## CuSn2GaO4 (C2/m), (100) surface, 11.3 Å film
PBEsol results
valence band maximum below the vacuum level: 4.59 eV

## (001)-oriented europium(II) hydride surface (Pnma, No. 62), 10.4 Å thick film
PBEsol results
valence band maximum below the vacuum level: 2.16 eV

## Bi2O2Se (C2/c), (001) surface, 8.6 Å film
HISS results
valence band maximum below the vacuum level: 6.60 eV
expt.: Bi2O2Se (I4/mmm): ionisation energy 5.1 eV (n-type, valence band level)

## CaCl2, (101) film, about 14 Å thick
PBEsol results
valence band maximum below the vacuum level: 7.25 eV

## (001)-oriented lutetium orthovanadate surface (P2/c, No. 13), 10.1 Å thick film
HISS results
valence band maximum below the vacuum level: 9.10 eV

## (110)-oriented FeFr₃F₆ surface (Fm-3m, No. 225), 6.8 Å thick film
PBEsol results
valence band maximum below the vacuum level: 4.76 eV

## (11-20)-oriented HgCd₂SSe₂ surface (P3m1, No. 156), 4.3 Å thick film
vdW-DF-cx results
valence band maximum below the vacuum level: 5.72 eV

## YMoO3 (Pnma), (100) surface, 5.9 Å film
PBEsol results
remark: not the ground state; doubtful
valence band maximum below the vacuum level: 3.92 eV

## (010)-oriented orthorhombic KCNS surface, 9.9 Å thick film
vdW-DF-C09 results
valence band maximum below the vacuum level: 5.78 eV

## SnFBr (P2₁/m, No. 11), sheet, 2-layer stack
r2SCAN+rVV10 results
remark: doubtful: the cells may differ in a second way, such as a distortion that only some of them made, so their differences needn't come from the stated change
valence band maximum below the vacuum level: 5.81 eV

## (001)-oriented ZrCs₂Cl₄Br₂ surface (C2/m, No. 12), 12.2 Å thick film
r2SCAN results
valence band maximum below the vacuum level: 6.79 eV

## (010)-oriented silver indium diselenide surface (Pna2₁, No. 33), 12.8 Å thick film
PBEsol results
valence band maximum below the vacuum level: 5.47 eV

## (11-20)-oriented BiLi₂RbCl₆ surface (R-3, No. 148), 9.9 Å thick film
r2SCAN results
valence band maximum below the vacuum level: 7.29 eV

## (110)-oriented ZnLiKTe₂ surface (C2/m, No. 12), 8.3 Å thick film
LDA results
valence band maximum below the vacuum level: 4.57 eV

## (110)-oriented ordered In₀.₅Ga₀.₅P surface (Pmc2₁, No. 26), 10.3 Å thick film
PBEsol results
valence band maximum below the vacuum level: 5.19 eV

## (100)-oriented CaRb₂Cl₂I₂ surface (I4/mmm, No. 139), 13.3 Å thick film
optB88-vdW results
valence band maximum below the vacuum level: 5.35 eV